{"compound": "bare TiN(100) surface", "system": "surface Ti atom (bonded to 5 N, and to S of the adsorbate; 0.1 Å below the adsorbate-free surface's top heavy atom) beside intact adsorbed BuSH, 0.86 nm⁻² coverage", "method": "RPBE ΔSCF on r2SCAN+rVV10 geometries", "remark": "its lab check passed, but had no case like this; its calibration, in a metal, may not carry over", "core-level Ti 2p3/2 binding energy (from the Fermi level, calibrated to one measured line) [eV]": 454.81}
{"compound": "TiSi2(001) (Strukturbericht C54, clean surface)", "system": "surface Ti atom (bonded to 8 Si, and to Cl of the adsorbate; 0.1 Å above the adsorbate-free surface's top heavy atom) beside reacted MoO2Cl2 (split into ClMoO2 (on Si and Ti) and Cl (on Ti)), 0.64 nm⁻² coverage", "method": "RPBE ΔSCF on r2SCAN+rVV10 geometries", "remark": "its lab check passed, but had no case like this; the thin slab distorts; the surface is metastable, as it has a lower form; its calibration, in a metal, may not carry over; other products may be lower", "core-level Ti 2p3/2 binding energy (from the Fermi level, calibrated to one measured line) [eV]": 454.26}